Simulation summary

According to DFT (r2SCAN), the (010) surface of Nb4Ni (Fmmm) (8.6 Å film) has a density of states N(E) averaged over approximately E_F ± 0.2 eV of 1.059 states/eV per atom.
At the WC level, CoPt5 (P-62m) shows a density of states N(E) averaged over approximately E_F ± 0.2 eV of 1.492 states/eV per atom, a spin polarization P close to the Fermi level of -38.64 % and a maximum local spin moment of 2.098 Bohr magnetons.
According to hybrid DFT (HSE06), the (010) surface of Hf3Pt2PdZnIn2 (Amm2) (6.4 Å film) has a density of states N(E) averaged over approximately E_F ± 0.2 eV of 0.848 states/eV per atom.
At the DFT (LDA) level, a HfP2Pd2(11-20) slab (P-3m1) (t_film = 5.8 Å) shows a density of states N(E) averaged over approximately E_F ± 0.2 eV of 0.499 states/eV per atom.
According to DFT-PBEsol, an AuInSr(100) slab (Pnma) (t_film = 15.3 Å) has a density of states N(E) averaged over approximately E_F ± 0.2 eV of 0.566 states/eV per atom.
According to hybrid DFT (HSE06), a Fe5ScTa4(110) slab (P4/mmm) (t_film = 4.3 Å) has a density of states N(E) averaged over approximately E_F ± 0.2 eV of 0.401 states/eV per atom, a spin polarization P close to the Fermi level of -11.82 % and a maximum local spin moment of 2.505 Bohr magnetons.
According to DFT-PBEsol, a MnSbTi(001) slab (P4/nmm) (t_film = 6.0 Å) has a density of states N(E) averaged over approximately E_F ± 0.2 eV of 0.428 states/eV per atom.
According to DFT (r2SCAN), a (110)-oriented film of MgZn2Zr (thickness ~12 Å, Hf replacing the outermost Mg atoms) has a density of states N(E) averaged over approximately E_F ± 0.2 eV of 0.614 states/eV per atom.
At the DFT (r2SCAN) level, germanium phosphide (R3m) shows a density of states N(E) averaged over approximately E_F ± 0.2 eV of 0.021 states/eV per atom.
At the DFT-PBEsol level, the (110) surface of ZrTa5Nb4 (P4/mmm) (9.3 Å film) shows a density of states N(E) averaged over approximately E_F ± 0.2 eV of 1.358 states/eV per atom.
According to HSEsol, Nb2Ni (I4/mcm) has a density of states N(E) averaged over approximately E_F ± 0.2 eV of 0.869 states/eV per atom.
At the HSE12 level, a CuNi2Ti(110) slab (P4/mmm) (t_film = 8.6 Å) shows a density of states N(E) averaged over approximately E_F ± 0.2 eV of 0.331 states/eV per atom.
According to WC, an ordered SrNi2Ge0.5Si0.5(10-10) slab (P-3m1) (t_film = 3.5 Å) (remark: doubtful) has a density of states N(E) averaged over approximately E_F ± 0.2 eV of 1.103 states/eV per atom.
According to DFT-PBEsol, a Mo2V2W(0001) slab (R-3m) (t_film = 8.9 Å) has a density of states N(E) averaged over approximately E_F ± 0.2 eV of 0.926 states/eV per atom.
At the r2SCAN+D4 level, an isolated sheet of ordered AgBr0.5Cl1.5 (Pm) (2 monolayers) shows a density of states N(E) averaged over approximately E_F ± 0.2 eV of 0.752 states/eV per atom.
At the HSE12 level, YGa3Al2 (P-3m1) shows a density of states N(E) averaged over approximately E_F ± 0.2 eV of 0.162 states/eV per atom.
At the DFT-PBEsol level, AgY3Zn2 (P4/mmm) shows a density of states N(E) averaged over approximately E_F ± 0.2 eV of 0.948 states/eV per atom.
According to MS-B86bl, a MoTa2Ti(010) slab (Immm) (t_film = 9.2 Å) has a density of states N(E) averaged over approximately E_F ± 0.2 eV of 1.064 states/eV per atom.
At the DFT-PBEsol level, a CoCr2(001) slab (I4/mmm) (t_film = 11.1 Å) shows a density of states N(E) averaged over approximately E_F ± 0.2 eV of 1.077 states/eV per atom.
At the DFT (r2SCAN) level, a NiSi3Sr(100) slab (I4mm) (t_film = 10.4 Å) shows a density of states N(E) averaged over approximately E_F ± 0.2 eV of 0.400 states/eV per atom.
At the v2-sregTM level, PtS4Se2Ta2 (C2/m) shows a density of states N(E) averaged over approximately E_F ± 0.2 eV of 0.163 states/eV per atom.
At the TM level, C3Ta2W (I4/mmm) shows a density of states N(E) averaged over approximately E_F ± 0.2 eV of 0.377 states/eV per atom.
At the DFT (LDA) level, SrRu2Ge2 (Fddd) shows a density of states N(E) averaged over approximately E_F ± 0.2 eV of 0.273 states/eV per atom.
According to DFT (r2SCAN), a (001)-oriented film of FeIr3Ru (roughly 10 angstroms thick, using the ordered phase's crystallographic axes, outermost iridium atoms replaced by palladium) (remark: doubtful) has a density of states N(E) averaged over approximately E_F ± 0.2 eV of 1.074 states/eV per atom, a spin polarization P close to the Fermi level of -5.33 % and a maximum local spin moment of 3.037 Bohr magnetons.